crystal  symmetry  system  method  remark  result  expt.
NaBiCl4  C2/m  sheet, 1 layer  PET-OMAD-S+D3(BJ) (machine-learned potential)  -  cleavage energy 0.26 J/m2  -
TaAl3  -  (100) film, about 8 Å thick  DFT (PBE)  -  work function 4.35 eV  -
TiGeO<sub>4</sub>(010) surface  Cmmm, #65  d<sub>slab</sub> = 6.4 Å  DFT (r2SCAN)  -  electron affinity 5.96 eV  -
MnV<sub>3</sub>Ta<sub>2</sub>  R-3m, #166  Fe<sub>V</sub>, substituted fraction x = 1/12  DFT (r2SCAN)  doubtful: it includes the strain energy of another functional's geometry  substitution energy 0.63 eV  -
K2NaAlAs2  Ibam  -  DFT (PBE)  -  shear modulus (Hill average) 14.42 GPa; Young's modulus (Hill average) 35.42 GPa; Poisson's ratio (Hill average) 0.228; longitudinal speed of sound in a polycrystal 3.857 km/s; transverse speed of sound in a polycrystal 2.289 km/s; elastic Debye temperature 248.6 K  -
B4N3P  P3m1  (11-20) surface, 4.0 Å film  DFT (PBEsol)  -  ionization potential 5.10 eV  -
SiHfO<sub>4</sub>(100) surface  P4/nbm, #125  d<sub>slab</sub> = 5.0 Å  DFT (r2SCAN)  -  computed band gap 5.11 eV  bulk SiHfO4 (amorphous): band gap 6.0 eV
GeSi4C  Imm2  neutral Si-on-Ge antisite, 30-atom cell  GFN1-xTB (tight binding)  -  density of states within about 0.4 eV of the Fermi level 0.113 states/eV per atom  -
ordered Cd<sub>0.75</sub>Zn<sub>0.25</sub>S  P3m1, #156  V<sub>Cd</sub><sup>0</sup> (site 2 of 3), biaxially strained by -2.4% in the (0001) plane (ordered-cell indices), supercell of 32 atoms  DFT-LDA  -  mean outward shift of the defect site's first shell of neighbours -0.254 Å; largest shift of a host atom 0.262 Å  -
C49 TiSi<sub>2</sub>(001) surface  Cmcm, #63  d<sub>slab</sub> = 5.3 Å  DFT (PBE)  -  work function 4.44 eV  TiSi2 (Fddd): work function 3.95 eV
TiS  P-6m2, #187  Hf<sub>Ti</sub>, substituted fraction x = 1/18  DFT (PBE)  -  substitution energy 0.05 eV  -
PbGe(110) surface  F-43m, #216  d<sub>slab</sub> = 6.8 Å  DFT-LDA  -  work function 4.67 eV  -
BiSb<sub>3</sub>Se<sub>2</sub>Te<sub>4</sub>  R3m, #160  -  MACE-MPA-0+D3(BJ) (machine-learned potential)  -  shear modulus (Hill average) 16.94 GPa; Young's modulus (Hill average) 43.17 GPa; elastic constant C11 66.25 GPa; elastic constant C12 22.15 GPa; elastic constant C13 23.14 GPa; elastic constant C33 33.30 GPa  -
Ti8Si7Ge  P2/m  neutral Si vacancy (site 2 of 5), 32-atom cell, from the pure elements  PET-OMat-S (machine-learned potential)  -  formation energy 1.75 eV  -
LiSnNO  Pca21  -  DFT (PBEsol)  -  formation energy -1.01 eV/atom  -
ZnBaAsF(100) surface  P4/nmm, #129  d<sub>slab</sub> = 4.2 Å  DFT (PBEsol)  -  ionization potential 3.98 eV  -